First-principles data

- amorphous SiO2 with 4.1 OH/nm², tris(cyclopentadienyl)lanthanum adsorbed on a full inhibitor layer of (dimethylamino)trimethylsilane (bound by SiMe3(NMe2) + H* → SiC3H9* + C2H7N; 2.8 per nm²), 1.45 nm² of surface per supercell: rev-vdW-DF2//r²SCAN+rVV10 (remark: not checked against measurements; one patch of a glass that a learned potential made; the slab has a lower form) molecular adsorption energy (negative if bound) -0.75 eV
- clean (100)-oriented TiN surface, reaction [C2H5S2]* + Ru(tmm)(CO)3 → [C2H5S2]Ru(tmm)(CO)2* + CO (Ru(tmm)(CO)3 = tricarbonyl(trimethylenemethane)ruthenium) at a full inhibitor layer of 1,2-ethanedithiol (bound by ethanedithiol → C2H5S2* + ½ H2; 3.4 per nm²), A = 1.78 nm², P = 10 Pa: transition-state theory on optB88-vdW//r²SCAN+rVV10 (remark: not checked against measurements; an unconfirmed saddle; its electronic state is in doubt; the reference layer relaxed to a lower form; with estimated vibrations) k_B T² d ln k/dT for the reaction from the adsorbed state at 250 °C 1.45 eV, log10(k/s⁻¹) from the adsorbed state at 250 °C -2.7, base-10 logarithm of the reverse rate coefficient in s⁻¹ at 250 °C 7.0, log10 of the reaction probability per surface collision at 250 °C -15.7
- clean (110)-oriented RuO2 surface, reaction Hf(NMe2)4 → Hf(NMe2)3* + NMe2* (Hf(NMe2)4 = tetrakis(dimethylamido)hafnium), A = 1.18 nm², P = 10 Pa: transition-state theory on optB88-vdW//r²SCAN+rVV10 (remark: r2SCAN+rVV10 missed its lab check on sticking probabilities; an upper limit; its electronic state is in doubt; no saddle was found; r2SCAN+rVV10's magnetism here may be an artefact) common logarithm of the net per-site reaction rate in s⁻¹ at 150 °C, competition from other reactions ignored 4.1, common logarithm of the net per-site reaction rate in s⁻¹ at 250 °C, competition from other reactions ignored 4.1, common logarithm of the net per-site reaction rate in s⁻¹ at 350 °C, competition from other reactions ignored 4.0, common logarithm of the net per-site reaction rate in s⁻¹ at 450 °C, competition from other reactions ignored 4.0
- clean (111) facet of Cu, reaction SiH3(NSi2H6) → SiH3* + NSi2H6* at a full inhibitor layer of butanethiol (bound by BuSH → C4H9S* + ½ H2; 6.1 per nm²), 1.48 nm² of surface per supercell: r²SCAN+rVV10 (remark: not checked against measurements; an inhibitor lifts off the surface, over an unknown barrier; from a constrained structure, not a true saddle; includes a rearrangement of the surface; the inhibitors move aside, over an unknown barrier) transition-state energy referenced to the reactants at infinite separation 3.26 eV, activation barrier relative to the adsorbed state 3.54 eV, ΔE_TS = E_TS(with inhibitor) − E_TS(without inhibitor), best site on each surface 3.76 eV
- hydroxyl-covered (-111) face of monoclinic-phase HfO2 with 2.3 singly coordinated and 2.3 bridging OH species per nm², reaction O-H* + RuO4 → O-RuO3(OH)*, 1.31 nm² of surface per supercell: HSE06-D3(BJ)//r²SCAN+rVV10 (remark: r2SCAN+rVV10 missed its lab check on barriers; a lower path may exist; the adsorbed and transition states count from slightly different forms of the surface; the reference surface relaxed to a lower form; the surface rearranged as it relaxed) activation barrier relative to the adsorbed state 1.21 eV
- amorphous Al2O3 with 7.2 OH/nm², reaction SiPh(OMe)3 → SiPh(OMe)2* + OMe* (with one of the surface's OH pulled off it and onto the Si, so that the unit has no bond to the surface; SiPh(OMe)3 = trimethoxy(phenyl)silane), A = 2.22 nm², P = 10 Pa: transition-state theory on r²SCAN+rVV10 (remark: this method missed its lab check on sticking probabilities; a higher saddle may lie on the way; a product has no bond to the surface, and might desorb; one patch of a glass that a learned potential made; the product can fall back, so it assumes a further step that takes 1 s; the slab has a lower form; with estimated vibrations) common logarithm of the net per-site reaction rate in s⁻¹ at 150 °C, competition from other reactions ignored -5.4, common logarithm of the net per-site reaction rate in s⁻¹ at 250 °C, competition from other reactions ignored -6.3, common logarithm of the net per-site reaction rate in s⁻¹ at 350 °C, competition from other reactions ignored -8.0, common logarithm of the net per-site reaction rate in s⁻¹ at 450 °C, competition from other reactions ignored -9.2
- clean (111) facet of Ir, reaction MoO2Cl2 → MoO2Cl* + Cl* at a full inhibitor layer of (dimethylamino)trimethylsilane (bound by SiMe3(NMe2) → SiC5H14N* + ½ H2; 1.9 per nm²), A = 1.59 nm², P = 10 Pa: transition-state theory on optB88-vdW//r²SCAN+rVV10 (remark: not checked against measurements; from a constrained structure, not a true saddle; the inhibitors move aside, over an unknown barrier; the product can fall back, so it assumes a further step that takes 1 s; the top may be a constrained point on the way into the layer; with estimated vibrations) common logarithm of the net per-site reaction rate in s⁻¹ at 250 °C, competition from other reactions ignored -2.9, common logarithm of the net per-site reaction rate in s⁻¹ at 400 °C, competition from other reactions ignored -5.3, common logarithm of the net per-site reaction rate in s⁻¹ at 550 °C, competition from other reactions ignored -6.7
- clean (0001) facet of Ru, reaction RuO4 → RuO3* + O* at a full inhibitor layer of octylphosphonic acid (bound by OctPO3H2 → PC8H18O3* + ½ H2; 5.7 per nm²), less one molecule per cell,, A = 1.57 nm², P = 10 Pa: transition-state theory on rev-vdW-DF2//r²SCAN+rVV10 (remark: not checked against measurements; a structure isn't fully relaxed; from a constrained structure, not a true saddle; other bonds change too; the adsorbed precursor is ionized, so this holds only at about one per cell; the reference layer relaxed to a lower form; the top may be a constrained point on the way into the layer; with estimated vibrations) k_B T² d ln k/dT for the reaction from the adsorbed state at 250 °C 0.44 eV, log10(k/s⁻¹) from the adsorbed state at 250 °C 7.8
- bare Co(0001), reaction Ru(acac)2(CO)2 → Ru(acac)2(CO)* + CO* (Ru(acac)2(CO)2 = bis(acetylacetonato)dicarbonylruthenium), 1.47 nm² cell: rev-vdW-DF2//r²SCAN+rVV10 (remark: not checked against measurements) reaction energy with the products still adsorbed, referenced to the separated reactants -2.77 eV
- clean (110) facet of W, reaction Hf(NMe2)4 → C8H23HfN4* + H* (by C-H scission; Hf(NMe2)4 = tetrakis(dimethylamido)hafnium) at a full inhibitor layer of phenol (bound by phenol → C6H5O* + ½ H2; 2.7 per nm²), less one molecule per cell,, 1.48 nm² of surface per supercell: r²SCAN+rVV10 (remark: an unconfirmed saddle) Bader charge of the reacting W atom at the transition state 0.10 e, Bader charge of the reacting C atom at the transition state 0.54 e, Bader charge of the reacting H atom at the transition state -0.36 e
- bare TaN(100) (cubic, distorted), HfCl4 adsorbed on a full inhibitor layer of pyridine (bound by pyridine → C5H4N* + ½ H2; 5.2 per nm²), less one molecule per cell,, 1.54 nm² of surface per supercell: r²SCAN+rVV10 (remark: the ideal slab's distortion is peculiar to this cell) shortest chlorine–tantalum distance, from the molecule to the surface 2.53 Å, shortest Hf–C distance between the molecule and an inhibitor (Hf in the molecule, C in the inhibitor) 2.20 Å, Δz of the precursor's Hf from the undisturbed layer's top heavy atom, positive above it -0.4 Å, net Bader charge on the adsorbed molecule -0.44 e
- amorphous MoO3 with 4.1 OH/nm² (model of the native oxide on Mo), H2O adsorbed on a full inhibitor layer of butanethiol (bound by BuSH + OH* → C4H9S* + H2O; 4.1 per nm²), A = 1.46 nm², P = 10 Pa: transition-state theory on rev-vdW-DF2//r²SCAN+rVV10 (remark: r2SCAN+rVV10 missed its lab check on layers' densities and losses; one patch of a glass that a learned potential made) common logarithm of the fraction of sites occupied by the intact molecule at equilibrium at 250 °C, disregarding reactions -7.9
- NH2/H-terminated Si(100)-(2×1) (one of each per dimer, all NH2 on the same side of the dimer row), reaction [C4H9S]* + Hf(NMe2)4 → NMe2* + [C4H9S]Hf(NMe2)3 (Hf(NMe2)4 = tetrakis(dimethylamido)hafnium) at a full inhibitor layer of butanethiol (bound by BuSH + NH2* → C4H9S* + NH3; 3.4 per nm²), A = 1.18 nm², P = 10 Pa: transition-state theory on HSE06-D3(BJ)//r²SCAN+rVV10 (remark: not checked against measurements; with estimated vibrations) common logarithm of the net per-site reaction rate in s⁻¹ at 150 °C, competition from other reactions ignored -25.0, common logarithm of the net per-site reaction rate in s⁻¹ at 250 °C, competition from other reactions ignored -21.3, common logarithm of the net per-site reaction rate in s⁻¹ at 350 °C, competition from other reactions ignored -18.7
- amorphous Si3N4 with 4.3 NH2 and 4.3 NH per nm², reaction N-H* + MoO2Cl2 → N-MoO2Cl* + HCl at a full inhibitor layer of octylphosphonic acid (bound by OctPO3H2 + NH2* → PC8H18O3* + NH3; 4.3 per nm²), 1.16 nm² cell: optB88-vdW//r²SCAN+rVV10 (remark: not checked against measurements; its edge-sharing tetrahedra may be unusually reactive; one patch of a glass that a learned potential made; other bonds change too; the slab has a lower form) net reaction energy with reactants and products at infinite separation 0.73 eV
- clean (110) facet of Mo, triisobutylaluminium adsorbed on a full inhibitor layer of butanethiol (bound by BuSH → C4H9S* + ½ H2; 5.9 per nm²), less one molecule per cell,, 1.54 nm² of surface per supercell: r²SCAN+rVV10 (remark: not checked against measurements) molecular adsorption energy (negative if bound) -0.65 eV
- a-TiO2 (4.1 OH/nm²) bearing O-MoO2Br* from O-H* + MoO2Br2 → O-MoO2Br* + HBr, H2 adsorbed, 1.46 nm² of surface per supercell: optB88-vdW//r²SCAN+rVV10 (remark: not checked against measurements; one patch of a glass that a learned potential made; the precursor's own reaction is doubtful) molecular adsorption energy (negative if bound) -0.12 eV